DFT (LDA) run on ordered PtSn0.5Si0.5 in Pmmn, orthorhombic, compare: mixture finished: volume in the local-density approximation = 17.40 Å^3/atom, energy of formation ΔE_f (DFT-LDA) = -0.637 eV/atom
DFT (LDA) run on Ba2 In1 N1 O2 in Cmc21, orthorhombic, compare: mixture finished: volume in the local-density approximation = 17.58 Å^3/atom, energy of formation ΔE_f (DFT-LDA) = -1.865 eV/atom
DFT (LDA) run on double perovskite Na2LiAlH6, compare: elements finished: volume in the local-density approximation = 9.19 Å^3/atom, energy of formation ΔE_f (DFT-LDA) = -0.337 eV/atom
DFT (LDA) run on hafnium iridium silicide (HfIrSi) in P-62m, hexagonal, compare: structure finished: volume in the local-density approximation = 15.14 Å^3/atom, energy of formation ΔE_f (DFT-LDA) = -1.103 eV/atom